Calculated properties

At the TASK level, N_O point defect close to the interface of amorphous HfO$_2$ on amorphous In$_3$GaZn$_2$O$_8$ (a-In$_3$GaZn$_2$O$_8$ side, 0.5 Å from interface 1, local coordination 1 Ga + 1 Hf + 1 Zn) (remark: one site in one model; one charge is only metastable; the glass itself may hold the carrier; the same calculation in HSE06 missed its lab check) shows a trap energy E$_T$ − E$_V$ for the +1/0 transition, with respect to the a-In$_3$GaZn$_2$O$_8$ valence band of -0.02 eV.

According to DFT (r2SCAN), O interstitial near the amorphous Al$_2$O$_3$/amorphous In$_3$GaZn$_2$O$_8$ interface (2.7 Å into the amorphous In3GaZn2O8 from interface 1, bonded to 1 In + 1 O + 1 Zn at charge +1, bonded to 2 Ga + 1 In at charge -2) (remark: one site in one model; the glass itself may hold the carrier; the defect moves or rebonds away from this site; not converged with the cell's size; its depth differs with its charge; the same calculation in HSE06 missed its lab check) has a trap energy E$_T$ − E$_V$ for the +1/0 transition, with respect to the a-In$_3$GaZn$_2$O$_8$ valence band of 0.49 eV.